Calculated properties

Formula; Symmetry; System; Functional; Result; experiment
gamma-InSe; -; [1-100], [11-20] shear strain component = +2.25%; LDA; computed minimum direct band gap 0.197 eV; unstrained InSe (rhombohedral, R3m): smallest direct gap = 1.35 eV
WRu3Co2; P-6m2; -; PBEsol+SOC; total magnetic moment per atom 0.41 Bohr magnetons per atom; -
BaHfSiO5; C2/c; -; HSE06+BSE; "binding energy of the first direct exciton 0.977 eV; n_BSE(589 nm) 1.955"; -
Sr2RuGa; R3m; -; r2SCAN; lowest zone-center optical phonon frequency (negative if imaginary) 71.26 cm⁻¹; -